Calculated properties

non-crystalline Si₂N₂O, reaction Si-N + NH3 → Si-NH2 + H-N of one molecule with one Si-N bond, one representative 1.69 Å bond, attacked Si coordinated by 1 O and 3 N, leaving N by 3 Si at 90° and 156° to that bond | PBE0-D3(BJ) on r2SCAN+rVV10 geometries (remark: a learned potential made the glass) | theoretical gamma-point energy gap of the simulation cell before exposure to the molecule: 4.96 eV | theoretical zone-center band gap of the supercell with the intact molecule next to the reaction site: 5.01 eV
phosphosilicate glass (P/Si molar ratio 0.125, simulated as Si₃₂P₄O₇₄), reaction Si-O + NH3 → Si-NH2 + H-O of one molecule with one Si-O bond, attack on Si bonded to 4 O, cleaving one typical 1.61 Å bond to O that bridges 2 Si at 156° | PBE0-D3(BJ) on r2SCAN+rVV10 geometries (remark: the glass is a bond-switching model; the attacked bond doesn't fully break) | theoretical HOMO–LUMO gap of the product cell at Γ: 7.86 eV
non-crystalline HfSiO₄, reaction Hf-O + NH3 → Hf-NH2 + H-O of one molecule with one Hf-O bond, local geometry of one site picked for low-energy transition and final states: 1.97 Å bond from the attacked Hf (6 O ligands) to the leaving O (bound to 2 Hf, 107° apart) | PBE0-D3(BJ) on r2SCAN+rVV10 geometries (remark: a learned potential made the glass; the attacked bond doesn't fully break) | theoretical Γ-point band gap of the cell at the transition state: 5.58 eV | theoretical HOMO–LUMO gap of the product cell at Γ: 6.80 eV
organosilicate glass (SiCOH) with CH3/Si = 2/3 (Si₂₇C₁₈O₄₅H₅₄ model), reaction Si-CH3 + NH3 → Si-NH2 + CH4 of one molecule with one Si-CH3 bond, attack on Si bonded to 3 O and 1 C, cleaving one typical 1.84 Å bond to C that carries 3 H and 1 Si, at 109°, 110° and 113° to that bond | PBE0-D3(BJ) on r2SCAN+rVV10 geometries (remark: the glass is a bond-switching model) | theoretical gamma-point energy gap of the simulation cell before exposure to the molecule: 7.88 eV | theoretical zone-center band gap of the supercell with the intact molecule next to the reaction site: 7.00 eV | theoretical Γ-point band gap of the cell at the transition state: 6.62 eV | theoretical HOMO–LUMO gap of the product cell at Γ: 7.08 eV
a-SiCN:H with 39 at.% H (modeled as Si₃₆N₂₂C₂₈H₅₄), reaction Si-N + H2S → Si-SH + H-N of one molecule with one Si-N bond, site: one bond selected for low TS energy, length: 1.71 Å, attacked Si neighbours: 4 N, leaving N neighbours: 1 H + 2 Si, angles to the bond at N: 112°, 127° | PBE0-D3(BJ) on r2SCAN+rVV10 geometries (remark: the glass is a bond-switching model; the attacked bond doesn't fully break; the product is barely a minimum) | theoretical HOMO–LUMO gap of the product cell at Γ: 5.43 eV
non-crystalline Si₃N₄, reaction Si-N + HF → Si-F + H-N of one molecule with one Si-N bond, for one 1.78 Å Si–N bond chosen for its low-energy transition state, attacked Si coordinated by 4 N, leaving N by 3 Si, Si–N–Si angles 116° and 125° to that bond | r2SCAN+rVV10 (remark: a learned potential made the glass; the attacked bond doesn't fully break) | theoretical Γ-point band gap of the cell at the transition state: 3.42 eV | theoretical HOMO–LUMO gap of the product cell at Γ: 2.99 eV
amorphous silicon oxycarbide with 9% C and no H (modelled as Si42C10O64), reaction Si-C + H2O → Si-OH + H-C of one molecule with one Si-C bond, at one 1.98 Å bond picked for a low product, with the attacked Si bonded to 3 O and 1 C, and the leaving C to 4 Si at angles of 108°, 108° and 120° to the bond | PBE0-D3(BJ) on r2SCAN+rVV10 geometries (remark: the glass is a bond-switching model; the highest of 3 saddles; a higher saddle may lie on the way) | theoretical Γ-point band gap of the cell at the transition state: 5.64 eV
amorphous SiOₓ with x = 1.5 (modelled as Si44O66), reaction Si-O + HF → Si-F + H-O of one molecule with one Si-O bond, at one 1.66 Å bond picked for a low transition state, with the attacked Si bonded to 3 O and 1 Si, and the leaving O to 2 Si at an angle of 121° to the bond | PBE0-D3(BJ) on r2SCAN+rVV10 geometries (remark: the glass is a bond-switching model; the highest of 2 saddles) | theoretical Γ-point band gap of the cell at the transition state: 4.57 eV
non-crystalline Al₂O₃, reaction Al-O + H2S → Al-SH + H-O of one molecule with one Al-O bond, a single typical 1.75 Å bond between the attacked Al (bound to 4 O) and the leaving O (bound to 3 Al, angles to the bond 123° and 132°) | PBE0-D3(BJ) on r2SCAN+rVV10 geometries (remark: a learned potential made the glass; the attacked bond doesn't fully break) | theoretical Γ-point band gap of the cell at the transition state: 5.02 eV | theoretical HOMO–LUMO gap of the product cell at Γ: 5.01 eV
amorphous ZrSiO4, reaction Zr-O + H2O → Zr-OH + H-O of one molecule with one Zr-O bond, at one 2.12 Å bond picked as typical, with the attacked Zr bonded to 7 O, and the leaving O to 3 Zr at angles of 109° and 132° to the bond | PBE0-D3(BJ) on r2SCAN+rVV10 geometries (remark: a learned potential made the glass; the attacked bond doesn't fully break) | theoretical Γ-point band gap of the cell at the transition state: 6.07 eV | theoretical HOMO–LUMO gap of the product cell at Γ: 6.12 eV
non-crystalline Al₂SiO₅, reaction Al-O + HF → Al-F + H-O of one molecule with one Al-O bond, single site chosen for low TS energy, bond length: 1.72 Å, attacked Al coordination: 4 O, leaving O coordination: 1 Si + 1 Al, bond angle at that O: 156° | PBE0-D3(BJ) on r2SCAN+rVV10 geometries (remark: a learned potential made the glass) | theoretical gamma-point energy gap of the simulation cell before exposure to the molecule: 6.47 eV
fluorosilicate glass (SiOF) with 7% F (modelled as Si36F8O68), reaction Si-F + H2 → Si-H + HF of one molecule with one Si-F bond, at one 1.59 Å bond picked for a low transition state, with the attacked Si bonded to F at 1.59, O at 1.60, O at 1.60 and O at 1.62 Å, and the leaving F to 1 Si | PBE0-D3(BJ) on r2SCAN+rVV10 geometries (remark: the glass is a bond-switching model) | theoretical gamma-point energy gap of the simulation cell before exposure to the molecule: 8.41 eV | theoretical zone-center band gap of the supercell with the intact molecule next to the reaction site: 8.46 eV | theoretical Γ-point band gap of the cell at the transition state: 8.45 eV | theoretical HOMO–LUMO gap of the product cell at Γ: 8.46 eV